crystal	system	functional	smallest interatomic distance between non-bonded adsorbate Cl and surface C atoms [angstrom]	largest Δr(W–Cl) upon adsorption [angstrom]
WCl$_{5}$/graphene (freestanding)	non-dissociative adsorption, θ = 0.77 nm⁻²	r2SCAN+rVV10	3.29	0.090